First-principles data

## cubic Si (No. 227), arsenic replacing silicon at the Shockley partial of 30° character, Burgers vector 1/6⟨112⟩, line along ⟨110⟩, glide plane (111), core structure: glide set, with its core atoms paired along the line, one defect per 15.4 Å of line
r2SCAN results
remark: this method missed its lab check
binding energy to the dislocation (positive if they attract, charge +1): 0.11 eV

## clean Mo(110), MoOCl4 adsorbed on a full inhibitor layer of 3-hexyne (bound by hexyne → C6H9* + ½ H2; 3.3 per nm²), less one molecule per cell,, 1.54 nm² periodic slab model
optB88-vdW//r2SCAN+rVV10 results
remark: not checked against measurements
molecular adsorption energy (negative if bound): -4.32 eV

## indium-doped 4H-SiC (P6_3mc) containing 3.0×10²¹ cm⁻³ of substitutional In_Si (6.25% of that sublattice), uncharged dopants in a regular array, each on a hexagonal site next to 4 carbon atoms, r2SCAN lattice as before doping, 3m symmetry at the dopant, SOC ignored
LAK on r2SCAN geometries results
remark: not checked against measurements; another form is close in energy, and other methods may prefer it; its carriers are neither clearly free nor bound
shift on doping of the fourth-lowest level into which the conduction band edge splits (minority spin): 0.548 eV
spectral weight of the fourth-lowest level into which the conduction band edge splits (minority spin): 9 %

## 3C-SiC (F-43m) with Ge on 3.7% of the C sites (1.8×10²¹ cm⁻³), periodic array of neutral dopants, at the undoped r2SCAN lattice, no spin-orbit coupling
r2SCAN results
remark: not checked against measurements; the valence band edge is ill-defined
shift on doping of the lowest level into which the valence band edge splits: -0.303 eV
spectral weight of the lowest level into which the valence band edge splits: 61 %
shift on doping of the second-lowest level into which the valence band edge splits: 0.799 eV
spectral weight of the second-lowest level into which the valence band edge splits: 35 %

## the gas-phase dissociative ionization e⁻ + InH2(NMe2) → InH2⁺ + NMe2 + 2 e⁻
CCSD(T)//ωB97X-D3(BJ) results
remark: not checked against measurements
thermochemical threshold energy at 0 K: 9.49 eV

## an O vacancy in amorphous In-Ga-Zn oxide (In:Ga:Zn = 1:3:6), 154-atom sample no. 8
DD-PBE0 results
remark: a learned potential made the glass; not checked against measurements
transition level below conduction band (+2/0, between each charge's most stable site): 0.45 eV

## clean Pt(111), bis(cyclopentadienyl)dihydridomolybdenum adsorbed, 1.07 nm² periodic slab model
optB88-vdW//r2SCAN+rVV10 results
remark: not checked against measurements; its electronic state is in doubt; the adsorbed molecule has a nearly broken bond
molecular adsorption energy (negative if bound): -2.77 eV

## substitutional Mg at a site 2.3 Å below the Pd(111) surface
rev-vdW-DF2 results
height of Mg above the clean surface's top atoms: -2.20 Å
displacement of Mg from the lattice site: 0.07 Å
distance from Mg to the nearest Pd: 2.72 Å
Bader charge of Mg: 1.55 e
largest displacement of a host atom: 0.02 Å

## the gas-phase dissociative ionization e⁻ + SiBr(OMe)3 → SiBr(OMe)2 + OCH3⁺ (rearranged) + 2 e⁻
ωB97M-V//ωB97X-D3(BJ) results
remark: not checked against measurements
thermochemical threshold energy at 0 K: 12.37 eV

## t-HfO₂:Ca (P42/nmc) with 6.25% Ca on the cation sublattice and 3.12% charge-compensating V_O on the O sublattice, epitaxial constraint: polar phase (001), biaxial strain 0%, orientation of lowest energy for this phase, 1 SQS, Hf₃₀Ca₂O₆₂
r2SCAN+rVV10 results
remark: the tetragonal cell is distorted, and is tetragonal only on average
volume per cation site: 33.41 Å³
mean in-plane stress (positive if tensile): 1.0 GPa

## HBr adsorbed on the clean Co(0001) surface, coverage 1.19 per nm², reacted: split into Br (on Co) and H (on Co), 1 Br-H bond opened
r2SCAN+rVV10 results
remark: this method missed its lab check; other products may be lower
reactive adsorption energy from the gas (negative if exothermic): -2.60 eV

## the reaction Ta(CH3O)2* + H* → Ta(CH3O)* + CH3OH* on N-terminated ε-TaN(10-11)
optB88-vdW//rev-vdW-DF2 results
remark: the same calculation in rev-vdW-DF2 missed its lab check; the saddle is only one stage's, and another may be higher; DFT didn't follow the whole path
activation barrier from the separately adsorbed reactants: 2.84 eV

## amorphous indium-zinc oxide (1:3 In:Zn), H atom (of a hydroxyl; nearest O at 0.977 and 1.91 Å; its O has Zn at 2.00 Å (which has 4 O), Zn at 2.17 Å (4 O), In at 2.33 Å (4 O)) at interstitial H (charge -1; as a hydroxyl; nearest metals Zn at 2.4 Å, Zn at 2.5 Å, Zn at 2.6 Å, Zn at 2.6 Å and Zn at 2.7 Å)
LAK on r2SCAN geometries results
remark: such values missed their lab check, which had only other elements; a learned potential made the glass; it may ionize in a larger cell; metals trap two of the electrons, and in HSE06 such forms are almost never as stable as charge +1
quadrupole coupling C_Q of ²H: 0.257 MHz
field-gradient asymmetry η: 0.02

## cubic Al₃Sc (No. 221), Ni substituting for Sc in an off-center position
RPBE results
remark: not checked against measurements
formation energy relative to that of Ni's most stable site (extreme Al-rich limit, where a native defect costs no energy): 0.00 eV
formation energy relative to that of Ni's most stable site (extreme Sc-rich limit, where a native defect costs no energy): 2.73 eV
formation energy relative to that of Ni's most stable site (chemical potentials midway between their two extremes): 1.25 eV

## asymmetric 56° (7̄ 3̄ 2)/(3̄ 1̄ 6) boundary in a θ-CuAl₂ bicrystal
r2SCAN results
radius of the largest interstitial hole, to the nearest nucleus: 2.13 Å

## amorphous SiO₂ with 4.1 OH/nm², reaction C2H3O2* + H* → AcOH at a full inhibitor layer of acetic acid (bound by AcOH + OH* → C2H3O2* + H2O; 3.4 per nm²), 1.45 nm² periodic slab model
transition-state theory on ωB97M-V//r2SCAN+rVV10 results
remark: r2SCAN+rVV10 missed its lab check on layers' densities and losses; one patch of a glass that a learned potential made; the slab has a lower form
Arrhenius activation energy of the forward reaction (250 °C): 1.50 eV
log10 of the rate constant of the forward reaction in s⁻¹ (250 °C): -1.3
log10 of the reverse rate constant in s⁻¹ (250 °C): 6.2
Arrhenius activation energy of desorption of the gaseous product (250 °C): 0.70 eV
log10 of the rate constant of desorption of the gaseous product in s⁻¹ (250 °C): 10.3

## PtCl₂⁻ + CO channel of dissociative attachment to PtCl₂(CO) in the gas phase
PBE0-D3(BJ)//ωB97X-D3(BJ) results
remark: not checked against measurements
thermochemical threshold energy at 0 K: -1.67 eV

## amorphous InGaZnO₄ cooled from the melt at 270 K/ps, O atom (bonded to 1 In, 1 Ga and 2 Zn; to 2 In and 2 Zn without the defect; 1.84 Å from the defect) at an O vacancy holding one H (charge +1; as H on metal; the missing O was bonded to 1 In, 1 Ga and 2 Zn; nearest metals Ga at 1.9 Å, In at 2.2 Å, Zn at 2.3 Å, Zn at 2.5 Å and Zn at 3.6 Å)
r2SCAN results
remark: such values missed their lab check; a learned potential made the glass; includes a lasting rearrangement of the glass; the sign means little, as η is near 1
quadrupole coupling C_Q of ¹⁷O: -2.56 MHz
field-gradient asymmetry η: 0.98

## amorphous In-Ga-Zn oxide (In:Ga:Zn = 3:1:1), O atom (bonded to 3 In and 1 Ga; to 2 In and 1 Ga without the defect; 3.22 Å from the defect) at an O vacancy (charge 0; the missing O was bonded to 3 In and 1 Ga; nearest metals In at 1.7 Å, Ga at 1.7 Å, In at 2.6 Å, In at 2.8 Å and In at 3.5 Å)
HSE06 on r2SCAN geometries results
remark: such values missed their lab check; a learned potential made the glass
quadrupole coupling C_Q of ¹⁷O: -3.11 MHz

## wurtzite Al₀.₃₃₃Ga₀.₆₆₇N, 180° domain wall, (112̄0) wall plane, a-plane (armchair) inversion domain boundary, one random occupation of 240 lattice sites
LDA on r2SCAN+rVV10 geometries results
remark: not checked against measurements
wall energy: 367 mJ/m²
mean barrier for the wall to move one step, held flat: 336 mJ/m²

## the gas-phase dissociative electron attachment e⁻ + ZnEt(NHtBu) → Zn(NHtBu)⁻ + C2H5
r2SCAN-D4//ωB97X-D3(BJ) results
remark: not checked against measurements
thermochemical threshold energy at 0 K: 1.52 eV

## second transition state for Si–O bond cleavage in Si(OH)₂F-OSi(OH)₃ (SiO₂ cluster model) by HCl in aqueous solution, 3 further explicit waters, etchant at 1 mol/L, its parts already together, associative path; at this point: Si-O breaks
B3LYP-D4/C-PCM results
Si-O distance (bond to the leaving group): 2.219 Å
magnitude of the imaginary frequency: 138 cm-1

## clean Ru(0001), reaction NiCp2 → C10H9Ni* + H* (by C-H scission; NiCp2 = bis(cyclopentadienyl)nickel), 1.01 nm² periodic slab model
optB88-vdW//r2SCAN+rVV10 results
remark: r2SCAN+rVV10 missed its lab check on barriers; crowded by its periodic images; the adsorbed molecule has a nearly broken bond
activation barrier (from the adsorbed state): 0.31 eV

## pair of neutral Zn and Ge atoms in vacuum, lowest electronic state found, relative to the separated-atom limit
scalar-relativistic Hartree-Fock results
remark: not checked against measurements
interaction energy (0.25 Å apart): 9824.8 eV
interaction energy (0.3 Å apart): 6466.8 eV
interaction energy (0.35 Å apart): 4299.2 eV
interaction energy (0.4 Å apart): 2916.6 eV
interaction energy (0.45 Å apart): 2059.2 eV
interaction energy (0.5 Å apart): 1508.1 eV